Calculated properties

sylvanite (AgAuTe4), ε_[010] = -0.75%, uniaxial
functional: PET-OMAD-S+D3(BJ) (machine-learned potential)
remark: doubtful: it relaxed to a cell whose proportions differ from the given one's by over 8%
softest optical mode frequency at q = 0 (negative if unstable): 44.84 cm^-1

NbSiC2 [P3m1]
functional: PBE
softest optical mode frequency at q = 0 (negative if unstable): 47.84 cm^-1